{"formula": "MgCuP(112̄0) surface", "sg": "P6₃mc", "case": "film 11.8 angstroms in thickness", "xc": "r2SCAN", "electron affinity χ [eV]": 2.83}
{"formula": "VHfNbC₃", "sg": "P3m1", "case": "neutral vanadium vacancy defect (Va_V), 24-atom host supercell, chemical potentials taken from the elemental phases", "xc": "PET-OMAD-S (machine-learned potential)", "formation enthalpy [eV]": 6.09}